Calculated properties

- Ni-Cu-Al compound Ni3Cu3Al2 [R-3m]: DFT-PBE calculated density 7.295 g/cm³, mean nearest-neighbour (NN) spacing 2.483 Å, cell parameter a 4.061 Å, cell length c 20.11 Å, ⟨d_NN⟩ (Al site, 14-fold coordination) 2.662 Å
- Pb2ZrTiO6 [P4mm]: DFT-PBEsol calculated density 7.968 g/cm³, mean nearest-neighbour (NN) spacing 2.038 Å, cell parameter a 5.634 Å, cell length c 4.264 Å, ⟨d_NN⟩ (Pb site, 12-fold coordination) 2.918 Å
- Mo2S3Se [P3m1]: rev-vdW-DF2 calculated density 5.502 g/cm³, mean nearest-neighbour (NN) spacing 2.432 Å, cell parameter a 3.200 Å, cell length c 12.49 Å, ⟨d_NN⟩ (Mo site, 6-fold coordination) 2.442 Å
- zirconium tungsten nitride (ZrWN2) [Imm2]: DFT-PBE calculated density 11.20 g/cm³, mean nearest-neighbour (NN) spacing 2.199 Å, cell parameter a 2.950 Å, lattice constant b 5.841 Å, cell length c 5.217 Å, ⟨d_NN⟩ (Zr site, 6-fold coordination) 2.272 Å
- Si4SSe7 [C2]: DFT (r2SCAN) calculated density 3.717 g/cm³, mean nearest-neighbour (NN) spacing 2.253 Å, cell parameter a 10.74 Å, lattice constant b 5.880 Å, cell length c 10.85 Å, conventional unit-cell parameter β 114.7 deg
- sodium chromium tungsten sulfide (NaCrWS4) [P2/m]: DFT-PBE calculated density 4.594 g/cm³, mean nearest-neighbour (NN) spacing 2.459 Å, cell parameter a 5.747 Å, lattice constant b 3.387 Å, cell length c 7.419 Å, conventional unit-cell parameter β 104.4 deg
- WSiC2 [P6_3mc]: DFT-PBE calculated density 8.308 g/cm³, mean nearest-neighbour (NN) spacing 1.940 Å, cell parameter a 3.109 Å, cell length c 11.27 Å, ⟨d_NN⟩ (W site, 4-fold coordination) 2.064 Å
- hcp Nb [P6_3/mmc]: DFT-PBE calculated density 8.260 g/cm³, mean nearest-neighbour (NN) spacing 2.867 Å, cell parameter a 2.867 Å, cell length c 5.247 Å, d_min(Nb–any atom) 2.867 Å; vs observed: Nb (cubic, Im-3m): density = 8.57 g/cm³ (298 K)
- Ga3NPAs [P3m1]: DFT-PBEsol calculated density 5.088 g/cm³, mean nearest-neighbour (NN) spacing 2.170 Å, cell parameter a 3.687 Å, cell length c 9.121 Å, average distance from the Ga site to its first coordination shell 2.241 Å
- molybdenum gallium telluride (Mo4GaTe8) [F-43m], (001) plane strained biaxially by +2%: DFT-PBE calculated density 7.226 g/cm³, mean nearest-neighbour (NN) spacing 2.654 Å, shortest bond length from Mo to its first coordination sphere 2.644 Å, first-shell Mo bond distance (max.) 3.103 Å, ε_⊥ (normal to the (001) plane) -1.580 %
- lead ruthenium titanium oxide (PbRu2TiO6) [R3]: DFT-PBEsol calculated density 8.002 g/cm³, mean nearest-neighbour (NN) spacing 2.017 Å, cell parameter a 5.323 Å, cell length c 14.04 Å, ⟨d_NN⟩ (Ru site, 6-fold coordination) 2.044 Å
- AgGaS2 [P-4m2]: DFT-PBEsol calculated density 4.739 g/cm³, mean nearest-neighbour (NN) spacing 2.362 Å; vs observed: AgGaS2 (chalcopyrite, I-42d): density = 4.72 g/cm³ (X-ray)